Simulation summary

As2Mg (space group No. 98), under 1 GPa
functional: DFT-PBEsol
lowest optical-branch frequency at the BZ center (negative for an imaginary mode): 72.27 cm-1
orientation-averaged phonon thermal conductivity at 300 K: 3.621 W/(m K)
κL perpendicular to c at 300 K: 2.987 W/(m K)
lattice thermal conductivity κL along c at 300 K: 4.889 W/(m K)
orientation-averaged phonon thermal conductivity at 300 K for isotopically pure material: 3.640 W/(m K)

Ag2Ga3 (space group P-3m1)
functional: DFT (r2SCAN)
lowest optical-branch frequency at the BZ center (negative for an imaginary mode): 39.96 cm-1

Cd2SeTe (space group I-42d), at 1 GPa
functional: bond-order (force field)
lowest optical-branch frequency at the BZ center (negative for an imaginary mode): 71.44 cm-1

CsAcS2 (space group P63/mmc)
functional: DFT-PBEsol
lowest optical-branch frequency at the BZ center (negative for an imaginary mode): 29.19 cm-1
mean electronic dielectric constant ε∞: 4.661
zero-frequency electronic refractive index (directional average): 2.159
ne − no: -0.144